Simulation summary

Within WC, the (110) surface of MgTiIrAl in F-43m (4.4 Å film) (remark: doubtful: it includes the strain energy of another functional's geometry) is found to have an E_surf of 1.7 J/m^2.
The (10-10) surface of Mo3Co3Al2 in R32 (6.0 Å film) was studied in DFT-r2SCAN, where its E_surf equals 2.4 J/m^2.
A (001)-oriented surface of orthorhombic KLiO in Cmce, orthorhombic (thickness t = 12.8 Å) was studied in DFT-PBEsol, where its E_surf equals 0.9 J/m^2.
Within PBEsol+D3(BJ), a (110)-oriented surface of tetragonal HgZnO2 in I-42d, tetragonal (thickness t = 5.3 Å) is found to have an E_surf of 1.2 J/m^2.
Within PET-OMat-S (machine-learned potential), a (010)-oriented surface of monoclinic TiWO5 in Cm, monoclinic (thickness t = 3.8 Å) is found to have an E_surf of 0.4 J/m^2.
Within DFT-PBEsol, a (110)-oriented surface of cubic Cs2TcBr6 in Fm-3m, cubic (thickness t = 3.7 Å) is found to have an E_surf of 0.1 J/m^2.
A (010)-oriented surface of monoclinic BaCuBiSe3 in P21/m, monoclinic (thickness t = 4.2 Å) was studied in MACE-MPA-0+D3(BJ) (machine-learned potential), where its E_surf equals 0.6 J/m^2.
A (10-10)-oriented surface of hexagonal Hf3PtAl3Ge2 in P-62m, hexagonal (thickness t = 17.6 Å) was studied in SG4 (remark: doubtful: it includes the strain energy of another functional's geometry), where its E_surf equals 1.6 J/m^2.
The (010) surface of GaAlAsSb in Cm (8.0 Å film) was studied in DFT-HSE06 (remark: doubtful: it includes the strain energy of another functional's geometry), where its E_surf equals 0.4 J/m^2.
A (110)-oriented surface of tetragonal V4CrMn3 in P4/mmm, tetragonal (thickness t = 8.0 Å) was studied in SevenNet-0 (machine-learned potential), where its E_surf equals 2.9 J/m^2.
Within PET-OMAD-S (machine-learned potential), a (010)-oriented surface of orthorhombic InGaPAs in Pmm2, orthorhombic (thickness t = 10.2 Å) is found to have an E_surf of 0.6 J/m^2.
A (010)-oriented surface of monoclinic Cs2GeSeTe in P21/m, monoclinic (thickness t = 4.4 Å) was studied in DFT-r2SCAN (remark: doubtful: it includes the strain energy of another functional's geometry), where its E_surf equals 0.1 J/m^2.